Calculated properties

Pd-Ga-Sn compound Pd2GaSn3 (R-3m) | r2SCAN | bulk elastic modulus: 92 GPa
tantalum sulfide (Ta14S29) (P1) | r²SCAN+rVV10 | enthalpy of formation: -1.14 eV/atom
Ta-Pd-Al compound TaPd12Al3 (P4/mmm) | r2SCAN | net magnetic moment μ: 0.00 Bohr magnetons per atom
Ti2NiMgNa4O8 (P4/mmm) | r²SCAN+U | largest local moment: 1.68 μ_B | net magnetization: 0.00 T | FM stabilisation energy against the most favourable competing order: -68 meV per magnetic atom
Y-Hf compound YHf2 (P6/mmm), (10-11)-oriented surface | r2SCAN (remark: on (10−11), next to Hf and Y) | r2SCAN final-state (FS) energy of CH4 split into neighbouring adsorbates: -1.46 eV
barium strontium germanide (Ba3Sr4Ge13) (P2_1/m), (001)-oriented surface | r2SCAN | γ_surf: 0.28 J/m2
Li2VO4H (P2_1) | r²SCAN+D4 | V/N: 10.2 Å³ per atom
PaOI3 (Pnma), (100)-oriented surface | r²SCAN+rVV10 | γ_surf: 0.13 J/m2
CuGe2N3 (Cmc2_1) | r²SCAN+rVV10 | bulk elastic modulus: 180 GPa
BeGeN2 (P2_1) | an optimally tuned hybrid (PBE-based, with a spin-orbit correction) | min. direct gap minus Eg (optimally tuned hybrid DFT): 0.00 eV
Bi7As9O24 (P1) | r²SCANh | enthalpy of formation: -1.26 eV/atom
sodium tungsten sulfide (NaWS3) (P-1) | G0W0@r²SCAN (with r²SCAN's spin-orbit coupling added) | theoretical spin-orbit-corrected G0W0 minimum direct gap: 2.57 eV | theoretical ΔEg (direct minus fundamental, SOC-corrected G0W0): 0.10 eV